silicon (100) surface, 2×1 dimer reconstruction, with one chlorine atom on each dimer atom, reaction Cl* + PH3 → PH2* + HCl, 1.18 nm² supercell
functional: HSE06-D3(BJ)//r2SCAN+rVV10
remark: r2SCAN+rVV10 missed its lab check on barriers
E_a from the adsorbed state: 0.87 eV
TS energy relative to separated reactants: 0.69 eV

hydroxylated bixbyite In2O3(111), with 3.4 bridging OH per nm²
functional: HSE06//r2SCAN+rVV10
remark: a thin slab's edges, which may be those of its other face
E_V relative to E_vac: -6.43 eV
E_CBM − E_vac: -3.70 eV

van der Waals stack of 4 MoS2 layers ordered AbA, BcB, CaC, AbA from the bottom up, registry given bottom first, anions in caps, symmetric dual-gate FET doping, electronic T = 300 K, frozen ions
functional: rev-vdW-DF2 with spin-orbit coupling
remark: not checked against measurements
n_3/n_tot (layers numbered from the bottom) at electron doping n_tot = 1×10¹³ cm⁻²: 0.22
n_4/n_tot (layers numbered from the bottom) at electron doping n_tot = 1×10¹³ cm⁻²: 0.07
n_1/n_tot (layers numbered from the bottom) at electron doping n_tot = 3×10¹³ cm⁻²: 0.34
n_2/n_tot (layers numbered from the bottom) at electron doping n_tot = 3×10¹³ cm⁻²: 0.29
n_3/n_tot (layers numbered from the bottom) at electron doping n_tot = 3×10¹³ cm⁻²: 0.23
n_4/n_tot (layers numbered from the bottom) at electron doping n_tot = 3×10¹³ cm⁻²: 0.15

cubic boron monophosphide, substitutional Ti on the B site, q = +1, Ti relaxed off-site, no electron–phonon scattering, defect density 1e20 cm⁻³
functional: r2SCAN + T-matrix and Boltzmann transport
remark: this method missed its lab check on dopants that give free carriers
lattice thermal conductivity κ_L at 300 K in the mass-only approximation for defect scattering: 229 W/(m K)
lattice thermal conductivity at 300 K with defect scattering from force-constant changes only: 188 W/(m K)